SrHgRuO₅ (space group #176), Mössbauer signal from 99Ru nuclei / DFT (r2SCAN) / isomer shift against Ru metal (Ru) 0.40 mm/s / quadrupole coupling (Ru) -1.05 mm/s / field gradient Vzz (Ru) -13.5 ×10²¹ V/m² / field gradient's asymmetry (Ru) 0.29
Heusler Ru₂HfAl, Mössbauer signal from 99Ru nuclei / DFT (r2SCAN) / isomer shift against Ru metal (Ru) -0.32 mm/s / quadrupole coupling (Ru) 0.00 mm/s
Sr₄AlRuO₈ (space group #65), Mössbauer signal from 99Ru nuclei / DFT (r2SCAN) / isomer shift against Ru metal (Ru) 0.05 mm/s / quadrupole coupling (Ru) 0.13 mm/s / field gradient Vzz (Ru) 1.73 ×10²¹ V/m² / field gradient's asymmetry (Ru) 0.04
Cs2Ru(NO)Cl5·2H2O (space group P21/c), 99Ru Mössbauer spectrum / DFT (r2SCAN) / isomer shift against Ru metal (Ru) -0.30 mm/s / quadrupole coupling (Ru) 0.56 mm/s / field gradient Vzz (Ru) 7.29 ×10²¹ V/m² / field gradient's asymmetry (Ru) 0.04
Nb₁₄RuPd (space group #65), Mössbauer signal from 99Ru nuclei / DFT (r2SCAN) / isomer shift against Ru metal (Ru) 0.09 mm/s / quadrupole coupling (Ru) 0.89 mm/s / field gradient Vzz (Ru) 11.6 ×10²¹ V/m² / field gradient's asymmetry (Ru) 0.36
RuIr (space group #187), Mössbauer signal from 99Ru nuclei / DFT (r2SCAN) / isomer shift against Ru metal (Ru) -0.12 mm/s / quadrupole coupling (Ru) 0.05 mm/s / field gradient Vzz (Ru) 0.66 ×10²¹ V/m² / field gradient's asymmetry (Ru) 0.00
Y₂FeRu₃ (space group #166), Mössbauer signal from 99Ru nuclei / DFT (r2SCAN) / isomer shift against Ru metal (Ru) 0.14 mm/s / quadrupole coupling (Ru) 0.26 mm/s / field gradient Vzz (Ru) 3.41 ×10²¹ V/m² / field gradient's asymmetry (Ru) 0.63
BaCa2RuO5 (space group Immm), 99Ru Mössbauer spectrum / DFT (r2SCAN) / isomer shift against Ru metal (Ru) -0.24 mm/s / quadrupole coupling (Ru) -0.80 mm/s / field gradient Vzz (Ru) -10.3 ×10²¹ V/m² / field gradient's asymmetry (Ru) 0.39
Na₃Tl₂RuO₆ (space group #12), Mössbauer signal from 99Ru nuclei / DFT (r2SCAN) / isomer shift against Ru metal (Ru) -0.26 mm/s / quadrupole coupling (Ru) 0.41 mm/s / field gradient Vzz (Ru) 5.25 ×10²¹ V/m² / field gradient's asymmetry (Ru) 0.06
La₂Ru₃Si (space group #166), Mössbauer signal from 99Ru nuclei / DFT (r2SCAN) / isomer shift against Ru metal (Ru) -0.21 mm/s / quadrupole coupling (Ru) -0.81 mm/s / field gradient Vzz (Ru) -10.4 ×10²¹ V/m² / field gradient's asymmetry (Ru) 0.77
Co₂RuIr (space group #119), Mössbauer signal from 99Ru nuclei / DFT (r2SCAN) / isomer shift against Ru metal (Ru) -0.06 mm/s / quadrupole coupling (Ru) -0.03 mm/s / field gradient Vzz (Ru) -0.36 ×10²¹ V/m² / field gradient's asymmetry (Ru) 0.00
Sc₂RuAu (space group #123), Mössbauer signal from 99Ru nuclei / DFT (r2SCAN) / isomer shift against Ru metal (Ru) -0.07 mm/s / quadrupole coupling (Ru) 0.55 mm/s / field gradient Vzz (Ru) 7.08 ×10²¹ V/m² / field gradient's asymmetry (Ru) 0.00